First-principles data

formula, symmetry, system, functional, remark, result, experiment
zinc-blende gallium antimonide, -, "As_Sb defect, 1 out of 16", PBEsol, -, unit-cell edge length a 6.085 angstrom; mean distance between the dopant and its 4 nearest neighbours 2.496 angstrom; change in cell volume per atom -1.337 %, -
ordered Sc0.5In0.125Al0.25Ga0.125N, No. 10, -, PBEsol, -, calculated energy gap 0.80 eV, -
ordered SnGe0.5Si1.5N4, No. 5, "neutral Ge_Sn defect, 28 atoms per supercell, pure elements as reference", PBE, -, E_f -0.67 eV, -
(110) Mo2Pt3Pd surface, No. 25, 6.7-Å-thick slab, PBE, doubtful: it includes the strain energy of another functional's geometry, surface energy σ 2.04 J/m2, -
AgCuAu2Sn2, Immm, -, PET-MAD-S 1.6 (machine-learned potential), -, B0 89 GPa, -
ordered Cd0.25Mg0.75Se0.25Te0.75, No. 25, "neutral V_Mg defect (next to 4 Te), 32-atom simulation cell", PBE0, -, calculated largest spacing between adjacent energy levels near the Fermi level 1.758 eV; calculated occupied-unoccupied gap 0.843 eV; maximum local spin moment 0.321 μ_B, -
(0001) MnCo2 surface, No. 164, 6.0-Å-thick slab, PBE, doubtful, work function Φ 4.48 eV, -
(100) IrPtGe2 surface, No. 31, 7.3-Å-thick slab, PBE, -, work function Φ 4.72 eV, -
ordered Sb2Se1.5TeS0.5, No. 8, -, PET-MAD-S 1.6+D3(BJ) (machine-learned potential), -, ΔHf -0.22 eV atom⁻¹, -
ScSbSe2Te, No. 160, -, HSE06, -, calculated energy gap 0.76 eV, -
ordered HfSn0.5Si0.5O4, No. 119, "neutral V_Hf defect (4-fold site), 48-atom simulation cell", r²SCAN, -, calculated largest spacing between adjacent energy levels near the Fermi level 3.037 eV; calculated occupied-unoccupied gap 0.000 eV, -
(100) LaScAl2O6 surface, No. 44, 10.6-Å-thick slab, HSE06, "doubtful: the cells may differ in a second way, such as a distortion that only some of them made, so their differences needn't come from the stated change", calculated energy gap 4.91 eV, -
ZrO2 (zirconium oxide), No. 29, "(100) slab, 8.0-Å-thick slab", HSE06@PBE, -, conduction band minimum below the vacuum level 2.75 eV, ZrO2 (phase not stated): electron affinity = 2.5 eV
NaBaGa3P4, No. 215, -, PBE, -, cell volume per atom 26.8 Å3/atom, -
In2Te2S, Cm, -, PBEsol, doubtful: it includes the strain energy of another functional's geometry, ΔHf -0.30 eV atom⁻¹, -
(11-20) HfTaO4 surface, No. 166, 7.1-Å-thick slab, PBE, -, surface energy σ 0.94 J/m2, -
GeSi5, P2/m, "As substituting for Ge, 1 in 4", MACE-MPA-0 (machine-learned potential), -, ΔE_sub 0.08 eV, -
ordered Sn0.5Si0.5C, No. 186, "neutral V_Sn defect, 32-atom simulation cell", PBEsol, "doubtful: the moment doesn't fit the electron count, so bands are partly filled on this k-mesh", net spin magnetisation per cell 0.968 μ_B; maximum local spin moment 0.333 μ_B, -
NaZnSb (sodium zinc antimonide), No. 129, "(100) slab, 11.0-Å-thick slab", PBEsol, -, work function Φ 3.58 eV, -
ordered PbSe0.5S0.5, No. 123, -, PBE0, doubtful: it includes the strain energy of another functional's geometry, mixing energy relative to PbS and PbSe in the Fm-3m structure 12.03 meV/atom, -
PtCuAl3, P3m1, "neutral Al-on-Pt antisite, 30-atom cell, from the pure elements", MACE-MPA-0 (machine-learned potential), -, E_f 3.33 eV, -
ordered Sn0.2Ge0.8Se0.2Te0.8, No. 8, "Bi_Te defect (site 1 of 4), 1 out of 12", PBEsol, -, ΔE_sub 0.93 eV, -
(010) ordered Sc0.4In0.4Al0.2N surface, No. 44, 9.1-Å-thick slab, SevenNet-0 (machine-learned potential), -, surface energy σ 0.66 J/m2, -
HgZn7Se4S4, Pm, -, SevenNet-l3i5 (machine-learned potential), -, cell volume per atom 22.8 Å3/atom, -